First-principles data

When an yttrium vacancy complexed with yttrium-site calcium in bixbyite yttrium oxide is calculated with PBE0 (remark: Ca_Y–v_Y(+2) can rearrange into a lower defect; the host may rearrange around Ca_Y–v_Y(+2); the host may rearrange around v_Y(+2); a lower state of v_Y(+2) may be missing), the binding energy (positive if they attract) (Ca_Y(0) + v_Y(+2) → Ca_Y–v_Y(+2)) is 0.46 eV.
We ran r²SCAN+rVV10 with HSE06 band edges on Ga vacancy in GaSe (C2/m) (site 4i at 0.25 0 0.7) (remark: further charges may be stable) and found that its transition level above valence band (+1/-1) is 0.34 eV, its transition level below conduction band (+1/-1) is 1.82 eV, its transition level above valence band (-1/-3) is 1.91 eV and its transition level below conduction band (-1/-3) is 0.25 eV.
When hafnium-site yttrium complexed with oxygen-site sulfur in monoclinic hafnium oxide (P2_1/c) is calculated with HSE06 (remark: S_O–Y_Hf(+7) may not be converged; a level of S_O–Y_Hf may be missing; shallow levels aren't counted), the highest stable charge is 7 e.
When the (011) surface of RhZn5 (Immm) (ending in Zn over Rh and, on the other side, ending in Zn over Zn and Zn) is calculated with r2SCAN, the mean surface energy is 1.28 J/m² and the mean tensile surface stress averaged over directions is 2.9 N/m.
When PdK2S8O26(001) (P-1) (O-terminated, with O and K beneath) is calculated with r2SCAN, the tensile surface stress averaged over directions is 0.0 N/m.
We ran r2SCAN on aluminum-site hafnium complexed with aluminum-site hafnium in α-alumina and found that its transition level above valence band (+2/+1) is 4.50 eV, its transition level above valence band (+1/0) is 5.32 eV, its transition level above valence band (0/-1) is 6.18 eV and its transition level above valence band (-1/-2) is 7.07 eV.
When Tb on Ag's site in KAgHfTe2Se (P21/m) is calculated with r²SCAN+rVV10 with HSE06 band edges (remark: further charges may be stable), the unpaired electrons outside 4f shells (charge +2) is 0.00 and the unpaired electrons outside 4f shells (charge +1) is 1.
When a dilute Y solute in Sr2CoScAsO3 (P4/nmm) is calculated with r2SCAN (remark: it replaces Sc; with a chemical potential of -4.69 eV for the replaced atom), the heat of solution from its element is -3.62 eV.